## H interstitial near the amorphous Al2O3/amorphous InGa3Zn2O8 interface, 1.4 Å into the amorphous InGa3Zn2O8 from interface 2, bonded to 1 O at charge +1, bonded to 2 Ga at charge -1
hybrid DFT (HSE06) results
remark: one site in one model; one charge is only metastable; the glass itself may hold the carrier; this method missed its lab check
(+1/-1) charge transition level above the a-InGa3Zn2O8 VBM: 3.67 eV
trap depth below the conduction band of amorphous InGa3Zn2O8, +1/-1 transition: -0.81 eV
(+1/-1) charge transition level above the a-Al2O3 VBM: 3.29 eV
trap depth below the conduction band of amorphous Al2O3, +1/-1 transition: 2.15 eV